DFT results

1. MoCuAl in Imma: PBEsol+DMFT maximum dynamically screened moment of a d shell in the paramagnetic state 0.101 μ_B, highest instantaneous on-site magnetic moment of the d electrons 1.787 μ_B, quasiparticle mass renormalisation 1.102